| crystal | space group | case | functional | remark | result |
|---|---|---|---|---|---|
| gaseous SiMe3(OEt)⁺ | - | doublet, cation of: ethoxytrimethylsilane | ωB97X-D3(BJ) | - | shortest Si–C bond length (central atom to ligand) 1.839 Å; max. central atom-ligand distance d(Si-C) 2.167 Å; R_Si–O 1.602 Å; smallest ∠(C–Si–C) 101 °; maximum C-Si-C angle 121 °; smallest ∠(C–Si–O) 96 ° |
| gaseous SiMe(vinyl) | - | name: methyl(vinyl)silicon | ωB97X-D3(BJ) | - | shortest Si–C bond length (central atom to ligand) 1.877 Å; max. central atom-ligand distance d(Si-C) 1.897 Å; C–Si–C interatomic angle 99 ° |
| gaseous SiMe3(tBu)⁺ | - | doublet, cation of: (tert-butyl)trimethylsilane | ωB97X-D3(BJ) | - | shortest Si–C bond length (central atom to ligand) 1.844 Å; max. central atom-ligand distance d(Si-C) 2.260 Å; smallest ∠(C–Si–C) 103 °; maximum C-Si-C angle 115 ° |
| gaseous SiMe2(vinyl)⁻ | - | singlet, anion of: dimethyl(vinyl)silicon | ωB97X-D3(BJ) | - | shortest Si–C bond length (central atom to ligand) 1.915 Å; max. central atom-ligand distance d(Si-C) 1.941 Å; smallest ∠(C–Si–C) 97 °; maximum C-Si-C angle 100 ° |
| gaseous Si(allyl)F3⁺ | - | doublet, cation of: (allyl)trifluorosilane | ωB97X-D3(BJ) | - | shortest Si–C bond length (central atom to ligand) 1.942 Å; max. central atom-ligand distance d(Si-C) 3.499 Å; centre-to-ligand Si–F distance 1.561 Å; smallest ∠(F–Si–F) 111 °; maximum F-Si-F angle 113 °; smallest F-Si-allyl angle 85 degrees |
| gaseous SiMe2(OiPr)⁻ | - | singlet, anion of: isopropoxodimethylsilicon | ωB97X-D3(BJ) | - | shortest Si–C bond length (central atom to ligand) 1.936 Å; max. central atom-ligand distance d(Si-C) 1.947 Å; R_Si–O 1.759 Å; C–Si–C interatomic angle 96 °; smallest ∠(C–Si–O) 96 °; largest ∠C–Si–O 99 ° |
| gaseous SiMe3(OMe) | - | - | PBE0-D3(BJ) | - | closest Si-C separation between the central atom and its ligands 1.861 Å; largest Si-C separation between central Si and a ligand C 1.871 Å; coordination bond length Si-O, central atom to ligand 1.656 Å; IAO charge on the central Si 1.39 e; q_Bader(Si), central atom 2.96 e |
| gaseous SiMe(vinyl)⁻ | - | doublet, anion of: methyl(vinyl)silicon | ωB97X-D3(BJ) | - | shortest Si–C bond length (central atom to ligand) 1.879 Å; max. central atom-ligand distance d(Si-C) 1.953 Å; C–Si–C interatomic angle 99 ° |
| gaseous SiMe3(OtBu)⁺ | - | doublet, cation of: (tert-butoxy)trimethylsilane | ωB97X-D3(BJ) | - | shortest Si–C bond length (central atom to ligand) 1.840 Å; max. central atom-ligand distance d(Si-C) 2.172 Å; R_Si–O 1.592 Å; smallest ∠(C–Si–C) 100 °; maximum C-Si-C angle 118 °; smallest ∠(C–Si–O) 98 ° |
| gaseous SiMe3(OAc)⁻ | - | doublet, anion of: (acetato)trimethylsilane | ωB97X-D3(BJ) | the ion is at best metastable | shortest Si–C bond length (central atom to ligand) 1.899 Å; max. central atom-ligand distance d(Si-C) 1.940 Å; shortest Si–O bond length (central atom to ligand) 1.736 Å; max. central atom-ligand distance d(Si-O) 1.969 Å; smallest ∠(C–Si–C) 98 °; maximum C-Si-C angle 113 ° |
| gaseous SiMe3(NEt2) | - | name: (diethylamino)trimethylsilane | ωB97X-D3(BJ) | - | shortest Si–C bond length (central atom to ligand) 1.871 Å; max. central atom-ligand distance d(Si-C) 1.878 Å; R_Si–N 1.728 Å; smallest ∠(C–Si–C) 108 °; maximum C-Si-C angle 110 °; smallest ∠(C–Si–N) 109 ° |
| gaseous SiMe3(NiPr2)⁺ | - | doublet, cation of: (diisopropylamino)trimethylsilane | ωB97X-D3(BJ) | - | shortest Si–C bond length (central atom to ligand) 1.851 Å; max. central atom-ligand distance d(Si-C) 1.856 Å; R_Si–N 1.862 Å; smallest ∠(C–Si–C) 110 °; maximum C-Si-C angle 115 °; smallest ∠(C–Si–N) 102 ° |
| hexagonal silicon carbide | P6_3mc, hexagonal | 4H, under hydrostatic tensile stress | r²SCAN | - | shortest interatomic distance d(Si–C) at the highest stress for pairs that were neighbours before straining 2.18 Å; length of the longest original Si–C bond at the stress maximum 2.24 Å |
| gaseous SiMe2Et | - | name: ethyldimethylsilicon | ωB97X-D3(BJ) | - | shortest Si–C bond length (central atom to ligand) 1.881 Å; max. central atom-ligand distance d(Si-C) 1.886 Å; C–Si–C interatomic angle 110 ° |
| gaseous Si(allyl)Cl3 | - | name: (allyl)trichlorosilane | ωB97X-D3(BJ) | - | shortest Si–C bond length (central atom to ligand) 1.853 Å; max. central atom-ligand distance d(Si-C) 3.698 Å; centre-to-ligand Si–Cl distance 2.031 Å; smallest ∠(Cl–Si–Cl) 108 °; maximum Cl-Si-Cl angle 109 °; smallest Cl-Si-allyl angle 92 degrees |
| gaseous SiMe3(NHSiMe3)⁺ | - | doublet, cation of: hexamethyldisilazane (HMDS) | ωB97X-D3(BJ) | - | shortest Si–C bond length (central atom to ligand) 1.852 Å; max. central atom-ligand distance d(Si-C) 1.859 Å; centre-to-ligand Si–N distance 1.838 Å; C-Si-C angle (at the central atom) 114 degrees; smallest C-Si-N angle (at the central atom) 102 degrees; largest C-Si-N angle (at the central atom) 106 degrees |